{"compound": "TlCo2CrCl8", "space_group": "#148", "method": "r²SCAN+U+rVV10", "in-plane (ab) hole effective mass [m0]": 5.2, "effective hole mass along the crystallographic c axis [m0]": 20}
{"compound": "AcCuTeO6", "space_group": "P312", "method": "DFT (r2SCAN)", "in-plane (ab) hole effective mass [m0]": 6.4, "effective hole mass along the crystallographic c axis [m0]": 9.4}
{"compound": "Tl2CaP4O12", "space_group": "#82", "method": "DFT (r2SCAN)", "in-plane (ab) hole effective mass [m0]": 2.0, "effective hole mass along the crystallographic c axis [m0]": 4.8}
{"compound": "Li7Fe5O12", "space_group": "#5", "method": "r²SCAN+U", "hole effective mass along a direction 2° from [101] [m0]": 4.5, "b-axis hole mass m_h,b [m0]": 7.4, "hole effective mass m_h* at 20° from [100] [m0]": 12}
{"compound": "Na6Sn2Se7", "space_group": "#15", "method": "r²SCAN+rVV10", "hole effective mass along a direction 22° from [10−1] [m0]": 0.63, "b-axis hole mass m_h,b [m0]": 7.0, "hole effective mass along a direction 6° from [101] [m0]": 7.6}
{"compound": "NaPrCu2F8", "space_group": "#97", "method": "DFT (r2SCAN)", "in-plane (ab) hole effective mass [m0]": 28}
{"compound": "RbBF4", "space_group": "#63", "method": "DFT (r2SCAN)", "hole effective mass along a [m0]": 25, "b-axis hole mass m_h,b [m0]": 35}
{"compound": "AgInSn2Br6", "space_group": "#146", "method": "r²SCAN+rVV10", "in-plane (ab) hole effective mass [m0]": 0.52, "effective hole mass along the crystallographic c axis [m0]": 0.45}
{"compound": "KFeAlH6", "space_group": "P312", "method": "DFT (r2SCAN)", "in-plane (ab) hole effective mass [m0]": 8.3}
{"compound": "TlPbSbBr6", "space_group": "#163", "method": "r²SCAN+rVV10", "in-plane (ab) hole effective mass [m0]": 0.62, "effective hole mass along the crystallographic c axis [m0]": 0.57}
{"compound": "Li4BaAs2", "space_group": "#166", "method": "DFT (r2SCAN)", "in-plane (ab) hole effective mass [m0]": 0.49, "effective hole mass along the crystallographic c axis [m0]": 1.5}
{"compound": "AuV2O6", "space_group": "#72", "method": "r²SCAN+U", "effective hole mass along the crystallographic c axis [m0]": 2.5, "b-axis hole mass m_h,b [m0]": 9.6, "hole effective mass along a [m0]": 27}